| formula | space group | system | functional | shortest K–Al separation, defect charge +1 [Å] |
|---|---|---|---|---|
| ordered In0.5Al0.5P | P-4m2 | potassium interstitial | DD-RSH-CAM | 2.72 |